Computed values

a Σ5 twist (100) grain boundary in Mo, second form / LDA (Quantum ESPRESSO, on a learned potential's structure) / boundary energy: 2.58 J/m²
Cu Σ17(223) grain boundary / PET-MAD (a learned potential) / boundary energy: 0.713 J/m² / excess volume: 0.162 Å
Σ = 19 (116) iridium grain boundary / PET-MAD (a learned potential, grain ang: 20, relaxed ang: 14) / boundary energy: 1.49 J/m² / excess volume: 0.256 Å
a Σ5(310) grain boundary in Rh / r²SCAN / boundary energy: 1.48 J/m² / excess volume: 0.342 Å / specific resistance: 0.5057 fΩ m²
(213̄0) boundary between two Ru grains / r²SCAN / boundary energy: 1.87 J/m² / excess volume: 0.314 Å / specific resistance: 0.6118 fΩ m²
Co Σ5(310) GB (form II) / r²SCAN / boundary energy: 1.70 J/m² / excess volume: 0.0483 Å / specific resistance: 0.536 fΩ m²